I41/amd TiO2 (anatase) as a freestanding (101) slab 6 cation layers thick, 2×1 cell, bare, doped with 1 Si for Ti per 39 Å² cell, dopants in the outermost cation layer by LDA on r²SCAN+rVV10 geometries (remark: the same calculation in r2SCAN+rVV10 missed its lab check) -> segregation energy relative to the film center (negative = favorable) 0.156 eV per Si